## Pt2GaSi in P21/m, (001) surface, 12.5 Å film
DFT-LDA results
work function: 4.3 eV

## (100) AuPdPtTi surface in I-4m2, 5.9 Å slab
hybrid DFT (HSE06) results
work function: 4.7 eV

## HfTa2Al2, (100) film, about 11 Å thick (on the ordered crystal's own axes), with In for the outermost Al
mBEEF results
work function: 4.4 eV

## Bi2Ti, film, in (101) orientation,, thickness ≈ 9 Å, As substituted for the outermost Bi
DFT (r2SCAN) results
work function: 4.2 eV

## RhPt4 in R-3m, (10-11) surface, 9.5 Å film
DFT-LDA results
work function: 5.7 eV

## (110) AlNiRh2 surface in Fm-3m, 6.2 Å slab
hybrid DFT (HSE06) results
work function: 4.7 eV

## HfZr4CN4 in Imm2, (010) surface, 9.1 Å film
DFT (r2SCAN) results
work function: 2.2 eV

## (100) FeKAs surface in P4/nmm, 7.7 Å slab
DFT (PBEsol) results
work function: 2.6 eV

## (100) VO surface in P4/nmm, 9.8 Å slab
r2SCAN+D3(BJ) results
work function: 3.2 eV

## (10-10) In3RuY2 surface in P6_3/mmc, 5.0 Å slab
DFT-LDA results
work function: 3.5 eV

## (110) ZnSr2Ba surface in P4/mmm, 8.4 Å slab
optB88-vdW results
work function: 1.1 eV

## (110) Ga5Co4Mn surface in P4/mmm, 7.9 Å slab
DFT (PBEsol) results
work function: 4.9 eV

## MgTaRh2 in P4/mmm, (110) surface, 6.4 Å film
HSEsol+SOC results
work function: 4.6 eV

## Ir2Rh in P-3m1, (0001) surface, 13.2 Å film
vdW-DF results
work function: 5.1 eV

## (010) InAg2Au6 surface in C2/m, 8.3 Å slab
HSE12s results
work function: 4.6 eV

## (001) Co4HfGe6 surface in I-42m, 4.3 Å slab
hybrid DFT (HSE06) results
work function: 5.0 eV

## MoPd2 in R-3m, (0001) surface, 13.5 Å film
DFT (r2SCAN) results
work function: 4.2 eV

## (11-20) Al3Cu2Ni2 surface in R3m, 4.0 Å slab
DFT (r2SCAN) results
work function: 4.4 eV

## LaPdGeP in P4/nmm, (100) surface, 8.3 Å film
hybrid DFT (HSE06) results
work function: 3.7 eV

## (110) LaSb surface in P4/mmm, 11.7 Å slab
r2SCAN+rVV10 results
remark: doubtful
work function: 3.5 eV

## (001) AlGaTi surface in I4_1/amd, 6.0 Å slab
SG4 results
work function: 4.3 eV

## Bi4Pt2Rh, film, in (001) orientation,, slab thickness of about 12 Å, indexed in the ordered cell, Bi atoms nearest the surface replaced with Sn
DFT (r2SCAN) results
work function: 4.4 eV

## (110) NiPt4 surface in I4/m, 8.6 Å slab
BEEF-vdW results
remark: doubtful
work function: 5.6 eV

## (10-10) Ga2IrBa surface in P6_3/mmc, 11.1 Å slab
vdW-DF-cx results
work function: 2.8 eV